When ordered Sn₀.₃₇₅Si₀.₆₂₅ (P4̄m2) is calculated with DFT (r2SCAN), the a-axis length is 4.147 angstrom and the unit cell dimension c is 11.76 angstrom.
When the (110) Ca₂La₃Ir₂ surface (C2/m) (film thickness 11.2 Å) is calculated with SevenNet-0 (machine-learned potential), the γ_surf is 0.6 J/m^2.
When the (110) MgLa₂ surface (P4/mmm) (film thickness 5.3 Å) is calculated with DFT-PBEsol, the γ_surf is 0.8 J/m^2.
When Ba2IrCu (R3m) is calculated with r²SCAN+SOC, the DOS within ~0.4 eV of EF is 0.652 states/eV per atom.
We ran DFT (r2SCAN) on Sc₈Ru₂ZnCu (I4/mmm) and found that its ΔEf is -0.3 eV per atom.
When a substitutional Mn impurity at the Ti site (Mn_Ti) in Ti₂VAu (P4₂/mmc) (1-in-16 replacement) is calculated with HSEsol, the spin polarization near EF is 8.36 % and the maximum atom-resolved spin moment is 3.729 μ_B.
We ran PBE0 on Sn3Ge4 (Cm) and found that its computed maximum gap around the Fermi energy is 0.424 eV and its computed ε(lowest unoccupied) − ε(highest occupied) is 0.424 eV.
When neutral Ca on the Sc site (Ca_Sc) in CaSc₂In₉ (P4/mmm) (24-atom host supercell) is calculated with DFT (r2SCAN), the mean outward displacement of first-shell atoms from the defect site is 0.038 angstrom and the largest displacement of a host atom is 0.070 angstrom.
We ran r²SCAN+rVV10 on neutral Mo on the Cu site (Mo_Cu) in Cu₂MoTe₄ (I4̄) (35-atom host supercell) and found that its M_tot per cell is 1 μ_B and its maximum atom-resolved spin moment is 0.675 μ_B.
When the (110) CoNi₂Cu surface (P4/mmm) (film thickness 3.5 Å) is calculated with DFT-PBEsol, the DOS within ~0.2 eV of EF is 1.218 states/eV per atom, the spin polarization near EF is -70.78 % and the maximum atom-resolved spin moment is 1.898 μ_B.
When a substitutional Si impurity at the N site (Si_N) (site 2 of 3) in wurtzite-derived Zn₃MoN₄ (1-in-16 replacement) is calculated with LDA+U, the M_tot per cell is 0.997 μ_B and the maximum atom-resolved spin moment is 0.162 μ_B.
We ran hybrid DFT (HSE06) on the (311) L12 Pt₃In surface (film thickness 6.0 Å) and found that its computed E_gap is 0.0 eV. In experiments on bulk Pt3In (Cu3Au type, Pm-3m), the band gap is 0 eV (a metal, no gap).
When ZrF₄ (Ccce) is calculated with AM05 (remark: doubtful), the conduction-band effective mass is 3.01 m₀.
We ran HISS on the (100) La₄HfAs₅ surface (I4) (film thickness 18.8 Å) and found that its computed E_gap is 0.0 eV.
When a substitutional Ga impurity at the Sn site (Ga_Sn) in ordered V₃Sn₀.₅Ge₀.₅ (Pm3̄) (1-in-4 replacement) is calculated with r²SCAN+SOC, the substitution energy is -0.6 eV.
When the (010) Mg₃RhGa₂ surface (Immm) (film thickness 8.8 Å) is calculated with DFT-PBEsol, the work function φ is 4.2 eV.